Calculated properties

Within DFT (PBEsol), Ga4As3P [P-43m] is found to have an aggregate shear-wave velocity VS of 3.007 km/s and a Debye temperature from elastic constants of 354.5 K.
Ti4C3N [Pm-3m] was studied in AM05, where its aggregate shear-wave velocity VS equals 6.345 km/s and its Debye temperature from elastic constants equals 977.7 K.
Within SevenNet-l3i5 (machine-learned potential), Ir3RuRh6Ni2Al12 [Fmm2] is found to have an aggregate shear-wave velocity VS of 2.414 km/s and a Debye temperature from elastic constants of 341.5 K.
Within GFN1-xTB (tight binding), Si3GeC4 [P-43m] is found to have an aggregate shear-wave velocity VS of 5.936 km/s and a Debye temperature from elastic constants of 866.7 K.
Cs2PtClF5 [I4mm] was studied in DFT (PBEsol), where its aggregate shear-wave velocity VS equals 1.192 km/s and its Debye temperature from elastic constants equals 141.4 K.
the scandium indium gallium nitride Sc3InGa2N6 [C2/m] was studied in PET-OMAD-S (machine-learned potential), where its aggregate shear-wave velocity VS equals 4.016 km/s and its Debye temperature from elastic constants equals 602.2 K.
Within MACE-MPA-0 (machine-learned potential), Ti3GeN4O2 [P1] is found to have an aggregate shear-wave velocity VS of 3.033 km/s and a Debye temperature from elastic constants of 397.7 K.
Within PET-OMat-S (machine-learned potential), the iron cobalt nickel oxide Fe2Co3NiO8 [R-3m] is found to have an aggregate shear-wave velocity VS of 3.813 km/s and a Debye temperature from elastic constants of 588.2 K.
Within rigid-ion Morse (force field), Mg2Ti3SnO10 [Cm] is found to have an aggregate shear-wave velocity VS of 4.261 km/s and a Debye temperature from elastic constants of 619.5 K.
the Zr-Al-Ru compound ZrAl2Ru3 [P-3m1] was studied in DFT (PBEsol), where its aggregate shear-wave velocity VS equals 3.344 km/s and its Debye temperature from elastic constants equals 456.5 K.
Rb4PdPtC4 [C2/m] was studied in PET-OMat-S+D3(BJ) (machine-learned potential), where its aggregate shear-wave velocity VS equals 1.922 km/s and its Debye temperature from elastic constants equals 215.6 K.
the indium aluminum gallium nitride In2AlGaN4 [Pm] was studied in CHGNet 0.3.0 (machine-learned potential), where its aggregate shear-wave velocity VS equals 2.757 km/s and its Debye temperature from elastic constants equals 389.2 K.
Within PET-OMAD-S (machine-learned potential), the sodium silver lithium sulfide Na3AgLi4S4 [P-43m] is found to have an aggregate shear-wave velocity VS of 2.009 km/s and a Debye temperature from elastic constants of 253.9 K.
Within MACE-MPA-0 (machine-learned potential), the Li-Mg-Ag compound LiMg2Ag3 [P-3m1] is found to have an aggregate shear-wave velocity VS of 1.749 km/s and a Debye temperature from elastic constants of 223.3 K.
Within PET-OMat-S (machine-learned potential), Fe2TeSe3 [Pm] is found to have an aggregate shear-wave velocity VS of 3.299 km/s and a Debye temperature from elastic constants of 417.5 K.
Ti4Ni4Si3Ge [Pm] was studied in SevenNet-l3i5 (machine-learned potential), where its aggregate shear-wave velocity VS equals 3.266 km/s and its Debye temperature from elastic constants equals 458.7 K.
the Sr-Ca compound SrCa7 [P-6m2] was studied in DFT (PBEsol), where its aggregate shear-wave velocity VS equals 2.305 km/s and its Debye temperature from elastic constants equals 219.4 K.
Within PET-OMat-S (machine-learned potential), the manganese iron cobalt phosphide MnFe2Co3P3 [Amm2] is found to have an aggregate shear-wave velocity VS of 3.674 km/s and a Debye temperature from elastic constants of 548.0 K.
Ca2Mg4AsN3 [Cm] was studied in PET-MAD-S 1.6 (machine-learned potential), where its aggregate shear-wave velocity VS equals 4.033 km/s and its Debye temperature from elastic constants equals 533.4 K.
AlIn3PAs3 [Amm2] was studied in SevenNet-l3i5 (machine-learned potential), where its aggregate shear-wave velocity VS equals 2.397 km/s and its Debye temperature from elastic constants equals 264.5 K.
Within PET-OMat-S (machine-learned potential), the zirconium scandium nitride ZrSc2N3 [Immm] is found to have an aggregate shear-wave velocity VS of 5.401 km/s and a Debye temperature from elastic constants of 782.2 K.
Ti2Nb2C3N [I4/mmm] was studied in PET-OMAD-S (machine-learned potential), where its aggregate shear-wave velocity VS equals 4.981 km/s and its Debye temperature from elastic constants equals 754.6 K.
the cadmium magnesium zinc telluride Cd3MgZn2Te6 [P31m] was studied in SevenNet-l3i5 (machine-learned potential), where its aggregate shear-wave velocity VS equals 1.608 km/s and its Debye temperature from elastic constants equals 166.2 K.
Within DFT (PBEsol), NaLi2Sc3N3Cl3 [Cm] is found to have an aggregate shear-wave velocity VS of 3.471 km/s and a Debye temperature from elastic constants of 469.3 K.